Computed values

Ti2SiGeN4O2 (P1, No. 1), biaxial ε_∥ = +1%, (001) plane by PBE0 -> calculated E_gap 4.52 eV
NiLaAsO (P4/nmm, No. 129), at 4 GPa by DFT-HSE06 -> calculated E_gap 0.00 eV; vs experiment: NiLaAsO (ZrCuSiAs type, P4/nmm) at ambient pressure: band gap 0 eV (a metal, no gap)
Se (P3121), +2.4% biaxial strain in the (0001) plane, other dimensions held by HSE06@PBE -> calculated E_gap 1.17 eV; vs experiment: unstrained Se (grey (trigonal), P3121): band gap 1.8 eV
AlGa6N3As4 (R3m, No. 160), biaxial ε_∥ = -1%, (0001) plane by PBE+D3(BJ) -> calculated E_gap 0.00 eV